According to PET-OMAD-S (machine-learned potential), ZrTi2Ru (P4mm) has an E_form of -0.3 eV per atom.
According to BLYP, Ni2AuSn2 (P3m1) (at 6 GPa) has an electronic DOS in a window of about ±0.2 eV centered on the Fermi energy of 0.450 states/eV per atom.
According to vdW-DF-C09, LiLaS2 (R3m) has an E_form of -1.9 eV per atom.
According to r2SCAN, BeZn3Te3S (Cm) has an atomic volume of 25 Å³/atom.
According to PET-MAD-S 1.6 (machine-learned potential), zeta-Ti4N3 (remark: without LO-TO splitting) has a highest Γ-point phonon frequency of 570 cm⁻¹.
At the PET-OMat-S (machine-learned potential) level, NiPdZn2As2 (P-4m2) (+1.5% uniaxial strain along [100]) shows a softest optical mode frequency at q = 0 (negative if unstable) of 57.69 cm⁻¹.
At the r²SCAN+rVV10 level, Sc6CoNi3Zn2 (I4mm) (-0.8% biaxial strain in the (001) plane) shows an atomic volume of 16 Å³/atom.
At the r²SCAN+rVV10+SOC level, Nb3W2 (Fmmm) shows an atomic volume of 17 Å³/atom.
According to PBEsol, CsTlCu2BrCl3 (P1) has a direction-averaged hole mass mh (harmonic mean) of 2.195 m₀, a GH of 3.61 GPa, a modulus of elasticity (Hill average) of 9.65 GPa, a maximum zone-centre phonon frequency ω_max of the modelled cell of 393.5 cm⁻¹, an energy of mixing ΔE_mix (reference states: CsTlCu2Cl4 and CsTlCu2Br4, both in space group I222) of -1.326 meV atom⁻¹ and a ν_VRH of 0.335.
At the PBEsol+SOC level, SrIrRhS6 (P312) shows an electronic DOS in a window of about ±0.2 eV centered on the Fermi energy of 0.466 states/eV per atom.
At the r²SCAN+D4 level, cubic spinel zinc gallate shows an E_form of -2.1 eV per atom.
In the lab, unstrained Al2O3 (sapphire, R-3c) shows a band gap of 9.0 eV. According to PBEsol+D3, Al2O3 (aluminum oxide) (P63/mmc) (on the lattice of Ga2O3) has a calculated Eg^dir of 3.264 eV.